Mg6S4SnTe3 (Immm), +0.5% biaxial strain in the (001) plane / PBEsol / largest Mg–ligand distance in the first coordination shell 2.968 Å / (001) out-of-plane strain -0.290 %